Computed values

crystal; case; theory; remark; result
near-interface Si dangling bond with two O and one Si back-bonds at SiO2 on Si(001) (model 2); 0.9 Å into the amorphous SiO2 from interface 1, total charge 0, reaction: Si-F → bare Si + F in a nearby bond; HISS + transition-state theory with a kT/h prefactor; "one path at one site in one model; a route with other bond changes is lower; not checked against measurements"; "log10 k_forward (s⁻¹) at 125 °C -28.6; log10 k_forward (s⁻¹) at 400 °C -11.4"
undercoordinated Si atom with three C neighbours near the interface of 4H-SiC/SiO2 on the polar faces of the 4H-SiC; 0.8 Å into the 4H-SiC from interface 1, the Si face, (0001), of 4H-SiC against SiO2, total charge 0, reaction: Si-F → bare Si + F in a nearby bond; RPBE + transition-state theory with a kT/h prefactor; "one path at one site in one model; the bonds that change differ from those named; not checked against measurements"; "log10 k_forward (s⁻¹) at 125 °C -7.0; log10 k_forward (s⁻¹) at 400 °C 1.4; decimal log of the backward reaction rate in 1/s at 125 °C 9.5; decimal log of the backward reaction rate in 1/s at 400 °C 11.1"